Formula  Space group  Case  measured  Functional  Remark  Ionization energy [eV]
InSbTe2  R3m, #160  (11-20) surface, 10.7 Å thick film  -  r2SCAN  -  4.43
In3P2As  Pmn21, #31  (100) surface, 10.5 Å thick film  -  r2SCAN+D4+SOC  -  5.29
silver cadmium iodide  I-42m, #121  (101) surface, 5.7 Å thick film  -  r2SCAN  -  6.31
SnPt2O6  C2/m, #12  free-standing 2D crystal, 2L  -  r2SCAN+D3(BJ)-ATM  -  7.36
InSnSe3  P-31m, #162  free-standing 2D crystal, layer number N = 1  -  PBEsol+D3(BJ)  -  5.59
Al4N2PAs  P3m1, #156  (11-20) surface, 3.5 Å thick film  -  r2SCAN  -  5.88
CmCl3  P63/m  (0001) surface, 10.3 Å film  -  optPBE-vdW  -  6.70
perovskite manganese titanate  -  (100) surface, 10.6 Å thick film  -  HSE06  not the ground state  5.94
CdHg3Se2Te2  R3m  (11-20) surface, 8.9 Å film  -  BEEF-vdW  -  5.43
SrSiAs2  I-42d, #122  (110) surface, 10.1 Å thick film  -  PBEsol  -  4.29
silver indium selenide  R3m, #160  (11-20) surface, 8.6 Å thick film  -  vdW-DF-C09  -  5.42
LiI  Fm-3m  (110) surface, 4.2 Å film  LiI (Fm-3m): ionisation energy = 7.3 eV (photoemission threshold)  sX-LDA  -  6.73